cyclo[C(CH2CH3)CH2CH2CH2CH2CH2] adsorbed on Mo(321) by rev-vdW-DF2 -> minimum bond length from adsorbed-species carbon to surface molybdenum 2.33 angstrom, minimum bond length from adsorbed-species hydrogen to surface molybdenum 1.96 angstrom, d_max(C-C) within the adsorbate 1.54 angstrom, longest carbon-hydrogen bond length in the adsorbate 1.19 angstrom
Mo(CO)₆ on bare beta-Mo₂N(001), coverage 0.69 per nm², intact by vdW-DF2 (remark: the surface is metastable, as it has a lower form; at best metastable, as a reacted form is lower in r2SCAN+rVV10) -> min. d(C–Mo), adsorbate C to surface Mo 2.15 angstrom
HCN adsorbed on the (110) facet of Mo₅Si₃ with Si as the terminating layer by rev-vdW-DF2 -> minimum bond length from adsorbed-species carbon to surface molybdenum 2.14 angstrom, minimum bond length from adsorbed-species nitrogen to surface silicon 1.75 angstrom, minimum bond length from adsorbed-species nitrogen to surface molybdenum 2.17 angstrom, C-H bond length of the adsorbed species 1.09 angstrom, C-N bond length of the adsorbed species 1.36 angstrom
CO adsorbed on a freestanding MoS₂ monolayer with one S vacancy per 16 top-layer S sites, coverage 0.72 per nm², intact by r²SCAN+rVV10 (remark: not fully relaxed) -> min. d(C–Mo), adsorbate C to surface Mo 2.15 angstrom, largest Δr(C–O) upon adsorption 0.058 angstrom